DFT results

Q: What does r²SCAN give for monoclinic Hf₀.₅Zr₀.₅O₂, space group P21/c, anion-doped with nitrogen (3.12% of anion sites) and containing 1.56% compensating oxygen vacancies (film constrained in plane to the (001) net of the polar phase, biaxially strained by +2%, own lowest-energy orientation, alloy modeled by one Hf₁₆Zr₁₆O₆₁N₂ SQS) (remark: not checked against measurements)?
A: The calculated band gap Eg (counting any defect levels) is 4.0 eV.